Sr2InAsO6 (space group P21/c)
functional: DFT-r2SCAN
ΔH_f: -2.31 eV atom⁻¹

cubic Ru2TaIn (space group Fm-3m, no. 225)
functional: r2SCAN+rVV10
ΔH_f: -0.44 eV atom⁻¹